* InGaZnO4 [P2/m], Li on Zn's site next to interstitial F, an ordered alloy: HSE06 (remark: Li_Zn–F_i can rearrange into a lower defect; F_i can rearrange into a lower defect) Eb for Li_Zn⁻ + Fᵢ⁰ -> (Li_Zn-Fᵢ)⁻ (positive means attraction) 0.29 eV, Eb for Li_Zn⁻ + Fᵢ⁻ -> (Li_Zn-Fᵢ)²⁻ (positive means attraction) -0.30 eV
* monoclinic zirconium(IV) oxide [P2₁/c, #14], magnesium-aluminum pair (Mg_Zr–Al_Zr): r²SCAN (remark: the host may rearrange around Al_Zr–Mg_Zr(-1)) Eb for Al_Zr⁻ + Mg_Zr⁰ -> (Al_Zr-Mg_Zr)⁻ (positive means attraction) 1.05 eV
* bixbyite diindium trioxide [Ia3̄, #206], hafnium-carbon pair (Hf_In–C_O): HSE06 (remark: C_O–Hf_In(+7) may not be converged; C_O(+6) may not be converged) Eb for Fermi level at the host's own trapped hole's level (positive means attraction) -2.37 eV
* 2H-moly disulfide, selenium-oxygen pair (Se_S–O_S): HSE06 Eb for O_S⁰ + Se_S⁰ -> (O_S-Se_S)⁰ (positive means attraction) 0.02 eV
* B4 zinc monoxide, fluorine-fluorine pair (F_O–F_O): HSE06 Eb for Fermi energy at the valence band edge (positive means attraction) -0.49 eV, Eb for Fermi energy at mid-gap (positive means attraction) -0.49 eV, Eb for Fermi energy at the conduction band edge (positive means attraction) -0.49 eV, Eb for neutral pair from neutral constituents (positive means attraction) -0.49 eV
* beta-trisilicon tetranitride, hydrogen-oxygen pair (Hᵢ–O_N): PBE0 Eb for O_N⁺ + Hᵢ⁺ -> (O_N-Hᵢ)²⁺ (positive means attraction) -0.86 eV
* zinc-blende cadmium(II) telluride, vacancy-phosphorus pair (Vac_Te–P_Te): r²SCAN (remark: the host may rearrange around P_Te–v_Te(-1)) Eb for P_Te⁻ + Vac_Te⁰ -> (P_Te-Vac_Te)⁻ (positive means attraction) 0.17 eV
* α-Al2O3 [R-3c], Ca on Al's site next to Ti on Al's site: HSE06 Eb for Fermi energy at the valence band edge (positive means attraction) -0.21 eV, Eb for Fermi energy at mid-gap (positive means attraction) 0.68 eV, Eb for Fermi energy at the conduction band edge (positive means attraction) -0.35 eV, Eb for neutral pair from neutral constituents (positive means attraction) 3.76 eV
* elemental silicon-I, carbon-antimony pair (Cᵢ–Sb_Si): HSE06 Eb for Sb_Si⁺ + Cᵢ⁺ -> (Sb_Si-Cᵢ)²⁺ (positive means attraction) -0.02 eV, Eb for Sb_Si⁺ + Cᵢ⁰ -> (Sb_Si-Cᵢ)⁺ (positive means attraction) 0.29 eV, Eb for Sb_Si⁺ + Cᵢ⁻ -> (Sb_Si-Cᵢ)⁰ (positive means attraction) 0.64 eV, Eb for Sb_Si⁺ + Cᵢ⁻ + e⁻ -> (Sb_Si-Cᵢ)⁻ (positive means attraction) 0.73 eV
* hexagonal gallium mononitride, calcium-calcium pair (Ca_Ga–Ca_Ga): r²SCAN Eb for Ca_Ga⁻ + Ca_Ga⁰ -> (Ca_Ga-Ca_Ga)⁻ (positive means attraction) 0.05 eV, Eb for Ca_Ga⁻ + Ca_Ga⁻ -> (Ca_Ga-Ca_Ga)²⁻ (positive means attraction) -0.57 eV
* wurtzite BeO [P63mc], F on O's site next to F on O's site: HSE06 Eb for F_O⁺ + F_O⁺ -> (F_O-F_O)²⁺ (positive means attraction) -0.72 eV, Eb for F_O⁻ + F_O⁺ -> (F_O-F_O)⁰ (positive means attraction) 1.43 eV, Eb for F_O⁻ + F_O⁻ -> (F_O-F_O)²⁻ (positive means attraction) 0.60 eV
* orthorhombic HfO₂ (hafnium(IV) oxide) [Pca2₁, #29], tantalum-magnesium pair (Ta_Hf–Mg_Hf): HSE06 (remark: some electrons of Mg_Hf–Ta_Hf(-5) may be the host's own; Mg_Hf–Ta_Hf(-5) may not be converged; some electrons of Ta_Hf(-3) may be the host's own) Eb for Mg_Hf²⁻ + Ta_Hf³⁻ -> (Mg_Hf-Ta_Hf)⁵⁻ (positive means attraction) -0.65 eV
* 4H-carborundum, fluorine-oxygen pair (Fᵢ–O_C): r²SCAN Eb for O_C²⁺ + Fᵢ⁻ -> (O_C-Fᵢ)⁺ (positive means attraction) 2.99 eV, Eb for O_C⁺ + Fᵢ⁻ -> (O_C-Fᵢ)⁰ (positive means attraction) 2.29 eV
* sinoite (disilicon dinitride oxide), vacancy-nitrogen pair (Vac_O–N_O): PBE0 Eb for N_O⁰ + Vac_O²⁺ -> (N_O-Vac_O)²⁺ (positive means attraction) 0.06 eV, Eb for N_O⁰ + Vac_O⁺ -> (N_O-Vac_O)⁺ (positive means attraction) 0.90 eV, Eb for N_O⁰ + Vac_O⁰ -> (N_O-Vac_O)⁰ (positive means attraction) 0.01 eV, Eb for N_O⁻ + Vac_O⁰ -> (N_O-Vac_O)⁻ (positive means attraction) 0.03 eV, Eb for N_O⁻ + Vac_O⁻ -> (N_O-Vac_O)²⁻ (positive means attraction) -0.46 eV
* HfSiO4 [I41/amd], F on O's site next to N on O's site: HSE06 Eb for F_O⁺ + N_O²⁺ -> (F_O-N_O)³⁺ (positive means attraction) -0.51 eV, Eb for F_O⁺ + N_O⁺ -> (F_O-N_O)²⁺ (positive means attraction) -0.13 eV, Eb for F_O⁺ + N_O⁰ -> (F_O-N_O)⁺ (positive means attraction) 0.23 eV, Eb for F_O⁺ + N_O⁻ -> (F_O-N_O)⁰ (positive means attraction) 0.70 eV
* wurtzite AlN [P63mc], O on N's site next to Zn on Al's site: HSE06 Eb for Fermi energy at the valence band edge (positive means attraction) 0.26 eV, Eb for Fermi energy at mid-gap (positive means attraction) 1.09 eV, Eb for Fermi energy at the conduction band edge (positive means attraction) 0.18 eV, Eb for neutral pair from neutral constituents (positive means attraction) 5.50 eV
* rhombohedral lanthanum aluminium oxide, magnesium-magnesium pair (Mg_Al–Mg_Al): PBE0 (remark: the host may rearrange around Mg_Al–Mg_Al(+1)) Eb for Mg_Al⁰ + Mg_Al⁺ -> (Mg_Al-Mg_Al)⁺ (positive means attraction) 0.54 eV
* cubic zinc monoselenide, chlorine-aluminum pair (Cl_Se–Al_Zn): r²SCAN Eb for Al_Zn⁺ + Cl_Se⁺ -> (Al_Zn-Cl_Se)²⁺ (positive means attraction) -0.48 eV
* β-Ga2O3 [C2/m], In on Ga's site next to Li on Ga's site: HSE06 (remark: the host may rearrange around In_Ga–Li_Ga(+2)) Eb for Fermi level at the host's own trapped hole's level (positive means attraction) 0.31 eV
* hexagonal La2O3 [P-3m1], Ge on La's site next to Zr on La's site: HSE06 (remark: Ge_La–Zr_La(0) has rearranged away from the named sites; the host may rearrange around Ge_La–Zr_La(0); a level of Zr_La(0) may be missing) Eb for neutral pair from neutral constituents (positive means attraction) 2.56 eV
* zinc-blende aluminium arsenide, tellurium-oxygen pair (Te_As–O_As): HSE06 (remark: the host may rearrange around O_As–Te_As(0)) Eb for Fermi energy at mid-gap (positive means attraction) 0.11 eV, Eb for Fermi energy at the conduction band edge (positive means attraction) 0.87 eV, Eb for neutral pair from neutral constituents (positive means attraction) 1.53 eV
* α-germanium, sulfur-carbon pair (S_Ge–C_Ge): HSE06 Eb for Fermi energy at the valence band edge (positive means attraction) 0.28 eV, Eb for Fermi energy at mid-gap (positive means attraction) 0.68 eV, Eb for Fermi energy at the conduction band edge (positive means attraction) 0.76 eV, Eb for neutral pair from neutral constituents (positive means attraction) 0.76 eV
* alpha-quartz germanium(IV) oxide [P3₁21, #152], vacancy-vacancy pair (Vac_O–Vac_O): PBE0 Eb for Vac_O⁰ + Vac_O⁰ -> (Vac_O-Vac_O)⁰ (positive means attraction) 0.10 eV
* zircon-type ZrSiO₄, yttrium-nitrogen pair (Y_Zr–N_O): HSE06 Eb for N_O⁺ + Y_Zr⁻ -> (N_O-Y_Zr)⁰ (positive means attraction) 0.34 eV, Eb for N_O⁰ + Y_Zr⁻ -> (N_O-Y_Zr)⁻ (positive means attraction) -0.18 eV, Eb for N_O⁻ + Y_Zr⁻ -> (N_O-Y_Zr)²⁻ (positive means attraction) -0.67 eV
* low quartz (silicon(IV) oxide), vacancy-hafnium pair (Vac_Si–Hf_Si): r²SCAN (remark: Hf_Si–v_Si can rearrange into a lower defect) Eb for Hf_Si⁰ + Vac_Si⁰ -> (Hf_Si-Vac_Si)⁰ (positive means attraction) 2.44 eV
* anatase titanium(IV) oxide [I4₁/amd, #141], yttrium-yttrium pair (Y_Ti–Y_Ti): HSE06 Eb for Fermi energy at mid-gap (positive means attraction) -0.11 eV, Eb for Fermi energy at the conduction band edge (positive means attraction) -0.11 eV, Eb for neutral pair from neutral constituents (positive means attraction) 0.20 eV
* zinc-blende gallium monophosphide, hydrogen-oxygen pair (Hᵢ–O_P): HSE06 Eb for O_P⁺ + Hᵢ⁺ -> (O_P-Hᵢ)²⁺ (positive means attraction) 0.59 eV, Eb for O_P⁺ + Hᵢ⁻ -> (O_P-Hᵢ)⁰ (positive means attraction) 1.99 eV
* monoclinic ordered Hf₀.₅Zr₀.₅O₂ [Pc, #7], yttrium-scandium pair (Y_Zr–Sc_Hf), alloy in an ordered configuration: HSE06 Eb for Sc_Hf⁰ + Y_Zr⁰ -> (Sc_Hf-Y_Zr)⁰ (positive means attraction) 0.71 eV, Eb for Sc_Hf⁻ + Y_Zr⁻ -> (Sc_Hf-Y_Zr)²⁻ (positive means attraction) -0.12 eV
* 2H-tungsten(IV) sulfide, molybdenum-chlorine pair (Mo_W–Cl_S): HSE06 Eb for Cl_S⁺ + Mo_W⁰ -> (Cl_S-Mo_W)⁺ (positive means attraction) 0.06 eV, Eb for Cl_S⁰ + Mo_W⁰ -> (Cl_S-Mo_W)⁰ (positive means attraction) 0.35 eV
* CuAu-I ordered In₀.₅Ga₀.₅As [P4̄m2, #115], hydrogen-silicon pair (Hᵢ–Si_Ga), alloy in an ordered configuration: HSE06 (remark: Si_Ga–H_i(+2) can rearrange into a lower defect) Eb for Si_Ga⁺ + Hᵢ⁺ -> (Si_Ga-Hᵢ)²⁺ (positive means attraction) -0.20 eV
* zinc-blende GaAs [F-43m], N on As's site next to Sn on Ga's site: HSE06 Eb for Fermi energy at the valence band edge (positive means attraction) -0.04 eV, Eb for Fermi energy at mid-gap (positive means attraction) -0.04 eV, Eb for Fermi energy at the conduction band edge (positive means attraction) 0.50 eV, Eb for neutral pair from neutral constituents (positive means attraction) 0.28 eV